{"compound": "tetragonal In5La4Sr", "space_group": "P4/mmm", "method": "DFT-r2SCAN", "states at the Fermi level [per eV per atom]": 0.49}